First-principles data

1. lithium copper antimonide Li$_2$CuSb [#216]: DFT (r2SCAN) mass-specific isochoric heat capacity at 298 K 0.453 J/(g K)
2. DyNiSO7H3 [No. 62]: r²SCAN+U mass-specific isochoric heat capacity at 298 K 0.520 J/(g K)
3. calcium magnesium oxide (CaMgO$_2$) [#59]: DFT (r2SCAN) mass-specific isochoric heat capacity at 298 K 0.829 J/(g K)
4. Sr$_2$P$_2$TeO$_9$ [#2]: DFT (r2SCAN) mass-specific isochoric heat capacity at 298 K 0.479 J/(g K)
5. Ba$_6$TeSe$_3$S$_2$ [#12]: r²SCAN+rVV10 mass-specific isochoric heat capacity at 298 K 0.233 J/(g K)
6. yttrium silver indium oxide YAg$_2$InO$_4$ [#164]: DFT (r2SCAN) mass-specific isochoric heat capacity at 298 K 0.342 J/(g K)
7. CaSO4·2H2O [C2/c]: r²SCAN+rVV10 mass-specific isochoric heat capacity at 298 K 0.993 J/(g K)
8. vanadium cobalt germanide VCoGe [#216]: DFT (r2SCAN) mass-specific isochoric heat capacity at 298 K 0.364 J/(g K)
9. scandium(III) selenide (Sc$_2$Se$_3$) [#148]: DFT (r2SCAN) mass-specific isochoric heat capacity at 298 K 0.360 J/(g K)
10. Li$_2$BaSiS$_4$ [#121]: DFT (r2SCAN) mass-specific isochoric heat capacity at 298 K 0.564 J/(g K)
11. Ag2MgGeS4 [Pmn21]: DFT (r2SCAN) mass-specific isochoric heat capacity at 298 K 0.410 J/(g K)
12. Cu$_4$ZnFeGe$_2$S$_8$ [#38]: DFT (r2SCAN) mass-specific isochoric heat capacity at 298 K 0.462 J/(g K)
13. M'-terbium tantalate: DFT (r2SCAN) mass-specific isochoric heat capacity at 298 K 0.281 J/(g K)
14. ilmenite-type TlSbO$_3$: r²SCAN+rVV10 mass-specific isochoric heat capacity at 298 K 0.259 J/(g K)
15. LiSr2NH2 [Pnma]: DFT (r2SCAN) mass-specific isochoric heat capacity at 298 K 0.548 J/(g K)
16. Y2MgVO6 [P21/c]: r²SCAN+U mass-specific isochoric heat capacity at 298 K 0.547 J/(g K)
17. DyCo(CN)$_6$·4H$_2$O [#63]: r²SCAN+rVV10 mass-specific isochoric heat capacity at 298 K 0.856 J/(g K)
18. zinc nickel manganese fluoride ZnNiMnF$_6$ [#163]: r²SCAN+U mass-specific isochoric heat capacity at 298 K 0.659 J/(g K)
19. ordered Cd$_{0.5}$Zn$_{0.5}$Te [#122]: r²SCAN+rVV10 mass-specific isochoric heat capacity at 298 K 0.223 J/(g K)
20. cesium potassium chromium fluoride Cs$_2$KCrF$_6$ [#225]: r²SCAN+U mass-specific isochoric heat capacity at 298 K 0.469 J/(g K)
21. ZrP$_2$O$_6$F$_2$ [#164]: r²SCAN+rVV10 mass-specific isochoric heat capacity at 298 K 0.630 J/(g K)
22. LiSrAs [Pnma]: DFT (r2SCAN) mass-specific isochoric heat capacity at 298 K 0.408 J/(g K)
23. Ca(PF$_6$)F [#2]: DFT (r2SCAN) mass-specific isochoric heat capacity at 298 K 0.807 J/(g K)
24. silver cadmium indium selenide AgCd$_2$InSe$_4$ [#121]: r²SCAN+rVV10 mass-specific isochoric heat capacity at 298 K 0.252 J/(g K)
25. Hg(HF)$_2$(AsF$_6$)$_2$ [#2]: r²SCAN+rVV10 mass-specific isochoric heat capacity at 298 K 0.568 J/(g K)
26. BiFe(BO3)2 [R-3]: r²SCAN+U mass-specific isochoric heat capacity at 298 K 0.427 J/(g K)
27. Mn2CrSbO6 [P21/c]: r²SCAN+U mass-specific isochoric heat capacity at 298 K 0.504 J/(g K)
28. Gd$_2$GeO$_5$ [#62]: DFT (r2SCAN) mass-specific isochoric heat capacity at 298 K 0.333 J/(g K)
29. Zr$_3$O$_3$N$_2$ [#36]: DFT (r2SCAN) mass-specific isochoric heat capacity at 298 K 0.430 J/(g K)
30. iridium trifluoride (IrF$_3$) [#167]: DFT (r2SCAN) mass-specific isochoric heat capacity at 298 K 0.318 J/(g K)
31. K$_2$P$_2$O$_5$F$_2$ [#15]: DFT (r2SCAN) mass-specific isochoric heat capacity at 298 K 0.751 J/(g K)
32. CaAgF3 [Pnma]: DFT (r2SCAN) mass-specific isochoric heat capacity at 298 K 0.551 J/(g K)